Simulation summary

## alpha-quartz SiO$_{2}$, S–C complex (S$_\text{O}$–C$_\text{O}$), charge 0, atom: S with 1 C at 1.78 Å and 2 Si at 2.16 to 2.23 Å, part of the defect
PBEsol ΔSCF on r²SCAN geometries results
remark: such values missed their lab check, which had only other elements
S 2p core-level binding energy shift relative to substitutional S on the O site in charge state 0: 1.59 eV

## diamond cubic Si (Fd-3m), S on Si's site, charge +2, atom: S with 4 Si at 2.43 Å, part of the defect
HSE06 ΔSCF on r²SCAN geometries results
remark: such values missed their lab check, which had only other elements; one k-point can split like atoms by about 0.3 eV; less sure, as charge may have moved towards the hole
S 2p core-level binding energy shift relative to substitutional S on the Si site in charge state 0: 1.50 eV